DFT results

compound & symmetry & case & functional & remark & result \\
\hline
beta-Si3N4 & P63/m & Mg on Si's site next to interstitial H, charge 0, spin 1/2, about Cs symmetry, nucleus: N with 3 Si at 1.74 to 1.77 Å, 2.83 Å from the atom with the most spin, mean of 2 alike & r2SCAN on HSE06 geometries & - & ¹⁴N quadrupole coupling constant e²qQ/h -1.37 MHz; atomic spin population (Voronoi partitioning) 0.099 electrons \\
wurtzite AlN & P63mc & Al on N's site, charge +1, spin 3/2, about C3v symmetry, nucleus: N with 4 Al at 1.86 to 1.91 Å, 3.19 Å from the atom with the most spin, mean of 6 alike & DD-PBE0 on HSE06 geometries & the sign means little, as η is near 1 & ¹⁴N quadrupole coupling constant e²qQ/h -0.34 MHz \\